1. monoclinic Bi6S2Te7 [#12], -3% biaxial strain parallel to (100): r2SCAN+D3(BJ) longest distance from Bi to its first shell of neighbours 3.264 Å, strain normal to the (100) plane 7.141 %
2. orthorhombic Sc5BiSe4 [#71]: DFT-r2SCAN longest distance from Bi to its first shell of neighbours 2.939 Å
3. orthorhombic Sr2ZnPBi [#36], P = 2 GPa: DFT-r2SCAN longest distance from Bi to its first shell of neighbours 3.368 Å, change in volume -4.458 %
4. monoclinic BaSrBi4O12 [#12], +1.6% biaxial strain parallel to (001): DFT-r2SCAN longest distance from Bi to its first shell of neighbours 2.151 Å, strain normal to the (001) plane -1.788 %
5. α-Bi2O3 [P21/c], +3% biaxial strain in the (001) plane: DFT-r2SCAN longest distance from Bi to its first shell of neighbours 2.859 Å, strain normal to the (001) plane -1.376 %
6. orthorhombic FeBi2O6 [#58], P = 20 GPa: DFT-r2SCAN longest distance from Bi to its first shell of neighbours 2.205 Å, change in volume -19.15 %
7. monoclinic GaBiS [#12], -0.5% biaxial strain parallel to (100): HSE06+D3 longest distance from Bi to its first shell of neighbours 2.969 Å, strain normal to the (100) plane 0.414 %
8. monoclinic FeBi2F8 [#12], +1% biaxial strain parallel to (001): DFT-HSE06 longest distance from Bi to its first shell of neighbours 2.826 Å, strain normal to the (001) plane -1.067 %
9. orthorhombic bismuth niobate [#36], uniaxially strained by -2% along [100]: DFT-HSE06 longest distance from Bi to its first shell of neighbours 2.764 Å, mean transverse strain 1.063 %
10. orthorhombic Ba5Bi4 [#64], P = 0.5 GPa: DFT-r2SCAN longest distance from Bi to its first shell of neighbours 3.598 Å, change in volume -1.745 %
11. Sr2Ga2Bi [Cmmm], +3% biaxial strain in the (001) plane: DFT-r2SCAN longest distance from Bi to its first shell of neighbours 3.226 Å, strain normal to the (001) plane -3.109 %
12. monoclinic La4Bi3Te [#13], +0.5% biaxial strain parallel to (100): DFT-r2SCAN longest distance from Bi to its first shell of neighbours 3.325 Å, strain normal to the (100) plane -0.508 %
13. bismuth-IV [#64], uniaxially strained by -2% along [010]: DFT-PBEsol longest distance from Bi to its first shell of neighbours 3.735 Å, mean transverse strain 0.738 %
14. orthorhombic Sr2CaBi2 [#36], +3% biaxial strain parallel to (001): DFT-PBEsol longest distance from Bi to its first shell of neighbours 3.641 Å, strain normal to the (001) plane -4.883 %
15. orthorhombic Sc8BiSbTe6 [#42], uniaxially strained by +1% along [010]: DFT-r2SCAN longest distance from Bi to its first shell of neighbours 2.979 Å, mean transverse strain -0.396 %
16. orthorhombic La3LuBiSb3 [#38]: DFT-r2SCAN longest distance from Bi to its first shell of neighbours 3.333 Å